compound & space group & system & functional & remark & result \\
\hline
AlBrCl$_2$* → AlBrCl* + Cl* on the Al-terminated Al$_3$Ta(110) surface & - & - & RPBE//rev-vdW-DF2 & - & barrier height from the adsorbed reactant to the transition state 0.39 eV; energy of the activated complex relative to the reactant in the gas phase -1.08 eV \\
hexagonal Pd2 Si1 & P-62m, #189 & free-standing 0.79 nm diameter [0001] nanowire, 12 atoms/cell, cell formula Pd$_8$Si$_4$, 300 K, I ∥ wire axis, site-projected within atomic spheres & r2SCAN & very sensitive to the Fermi level & fraction of the ballistic conductance carried by undercoordinated atoms 82.0 % \\
gas-phase reaction RhCp(CO)(thf) → RhCp(CO) + THF & - & thf: tetrahydrofuran & ωB97M-V//PBE0-D3(BJ) & not checked against measurements; a ground state's spin is unsure & bond dissociation enthalpy (BDE) at 298 K 92.9 kJ mol⁻¹; Gibbs free energy of reaction at 298 K and 1 bar 43 kJ mol⁻¹; Gibbs free energy of reaction at 500 K and 1 bar 7 kJ mol⁻¹; Gibbs free energy of reaction at 700 K and 1 bar -29 kJ mol⁻¹ \\
chlorine substituting for oxygen in amorphous indium zinc oxide with In:Zn = 5:1 & - & - & r2SCAN & a learned potential made the glass; not checked against measurements; the sites that gave a value needn't be typical & site-to-site spread (1σ) in the reaction energy of filling V_O from ½Cl$_2$ (empty q = +2, filled q = +1, E$_F$ at the CBM) 0.32 eV; site-to-site spread (1σ) in the reaction energy of filling V_O from ½Cl$_2$ (empty q = 0, filled q = +1, E$_F$ at the CBM) 0.73 eV \\
N dangling bond (backed by two Si) near the interface of nitrided SiO2 on Si0.75Ge0.25(110) strained to Si & - & 0.3 Å into the amorphous SiO2 from interface 2, total charge +1, reaction: N-H → bare N + H in a nearby bond & HSE06 + transition-state theory with a kT/h prefactor & one path at one site in one model; the atom ends bonded to another, not bare; the bonds that change differ from those named; a carrier stays in the bands, so the reacting atoms have another charge; not checked against measurements & zero-point-corrected log10 of the reverse reaction rate in s⁻¹ at 125 °C -17.8; zero-point-corrected log10 of the reverse reaction rate in s⁻¹ at 400 °C -5.0 \\
monoclinic HfO2 & P21/c & Cr on Hf's site, charge -2, spin 2, about C1 symmetry, nucleus: Hf with 7 O at 2.04 to 2.28 Å, 3.48 Å from the atom with the most spin, mean of 2 alike & HSE06 & hardly checked against measurements for such a metal; the isotropic part lacks core polarization & isotropic component of the ¹⁷⁷Hf hyperfine tensor 1.53 MHz; axial part (A∥ − A$_{iso}$)/2 of the ¹⁷⁷Hf hyperfine tensor 0.09 MHz \\
α-cristobalite SiO$_2$ (101) with silanol number α$_{OH}$ = 4.9 nm⁻² (single silanols) & - & C atom (in C8H21HfO4; bonded to 3 H and C; C-C 1.52 Å; one of 2 alike) of reacted Hf(OEt)4 (turned into C8H21HfO4 (with H from the slab, on O)), θ = 0.61 nm⁻² & HSE06 ΔSCF on r²SCAN+rVV10 geometries & not checked against measurements; other products may be lower & core-level C 1s binding-energy shift (relative to C bonded to 3 H and C in gaseous Hf(OEt)4) -0.63 eV \\
gaseous NiCp2 & - & name: bis(cyclopentadienyl)nickel & ωB97M-V//ωB97X-D3(BJ) & not checked against measurements & EA_vert 0.11 eV; adiabatic electron affinity (AEA) for forming the rearranged anion 0.64 eV; vertical detachment energy of the isomerized anion 1.64 eV \\